DFT results

crystal & space group & functional & result \\
\hline
BrNi2Sb & P-4m2, #115 & DFT (PBEsol) & theoretical density 6.682 g/cm3; mean nearest-neighbor separation 2.418 Å; a-axis lattice constant 3.374 Å; lattice parameter c 6.963 Å; average of the 4 shortest interatomic distances from the Sb site 2.438 Å \\
face-centered cubic Au & - & PW91 & DOS within ~0.2 eV of EF 0.281 states/eV per atom; mean magnitude of the group velocity on the Fermi surface 13.49 10⁵ m/s \\